{"formula": "W₃O₈", "sg": "Pbam", "xc": "RPBE//rev-vdW-DF2", "remark": "not checked against measurements", "formation free energy at 200 °C including harmonic vibrational contributions, with solid W and O₂ gas at 1 bar as reference states [eV/atom]": -1.604, "formation free energy at 300 °C including harmonic vibrational contributions, with solid W and O₂ gas at 1 bar as reference states [eV/atom]": -1.538, "formation free energy at 400 °C including harmonic vibrational contributions, with solid W and O₂ gas at 1 bar as reference states [eV/atom]": -1.473}
{"formula": "Si→Al substitution (Si in place of Al) at the Σ3 (112)[11̄0] symmetric tilt GB in CsCl-structure NiAl", "case": "solute concentration at the boundary of 1 atom/0.80 nm²", "xc": "r2SCAN", "remark": "not checked against measurements", "E_seg,min (from a substitutional site in bulk NiAl, negative if bound) [eV]": -0.09}
{"formula": "gas-phase dissociative electron attachment e⁻ + Rh(hfac) → Rh + hfac⁻", "case": "hfac: hexafluoroacetylacetonato", "xc": "ωB97M-V//ωB97X-D3(BJ)", "remark": "not checked against measurements; a ground state's spin is unsure; an atom's spin-orbit lowering may be too small", "thermochemical threshold at 0 K [eV]": -0.15}
{"formula": "the reaction CH3NC(CH3)O* → CH3C(O)NCH2* + H* on Ir(111)", "xc": "optB88-vdW//rev-vdW-DF2", "remark": "the same calculation in rev-vdW-DF2 missed its lab check", "Ea from the adsorbed reactant [eV]": 0.94}